First-principles data

Compound, System, Method, Remark, +2/+1 CTL referenced to the VBM of amorphous InGaZnO4 [eV], "Ec − E(+2/+1), amorphous InGaZnO4 [eV]", +2/+1 CTL referenced to the VBM of amorphous SiO2 [eV], "Ec − E(+2/+1), amorphous SiO2 [eV]"
O-vacancy defect near the interface of an amorphous SiO2 film on amorphous InGaZnO4 (model #2), "2.1 Å into the amorphous InGaZnO4 from interface 2, at a site bonded to 1 Ga + 2 In + 1 Zn", hybrid DFT (HSE06), one site in one model; one charge is only metastable; not converged with the cell's size; a charge may be bound only by the small cell; a lower structure may be missing; this method missed its lab check, 4.22, -1.60, 4.96, 2.51